First-principles data

* chromium at the Σ11 (113)[1-10] symmetric tilt boundary of body-centered cubic Mo, solute coverage of one atom per 0.99 nm²: r2SCAN (remark: not checked against measurements) free-surface segregation energy, ΔE_seg^FS, relative to substitutional solute in bulk Mo, with the solute where cleavage leaves it (negative = segregation favored) -0.67 eV
* Ni segregated to the coincidence interface between Mo(110) and N-terminated wurtzite AlN(000-1), one solute per 0.84 nm² of interface, lattice-matched at 6:5 surface cells with a 19.5° twist, mismatch strain of 1.4% and -0.6% taken up by AlN: r2SCAN (remark: not checked against measurements; an idealized interface, with no sites tried inside the AlN) E_seg^FS, solute from a bulk substitutional site in Mo to the Mo fracture surface (negative = binding) -0.82 eV
* Zn segregant at the Ta-terminated Mo(110)/WC-type TaN(0001) coincidence interface, one solute per 1.05 nm² of interface, lattice-matched at 15:14 surface cells with a 0.4° twist, mismatch strain of 1.4% and -0.7% taken up by TaN: r2SCAN (remark: not checked against measurements; an idealized interface, with no sites tried inside the TaN; the host has moments that may be an artifact) solute free-surface segregation energy, TaN fracture surface vs bulk Mo substitutional site (negative if favourable) -1.13 eV
* lanthanum segregated at the Mo(001)∥TiN(001) coincidence interface, one solute per 0.79 nm² of interface, lattice-matched at 8:9 surface cells with a 45° twist, mismatch strain of -0.7% and -0.7% taken up by TiN: r2SCAN (remark: not checked against measurements; an idealized interface, with no sites tried inside the TiN) E_seg^FS, solute from a bulk substitutional site in Mo to the Mo fracture surface (negative = binding) -5.57 eV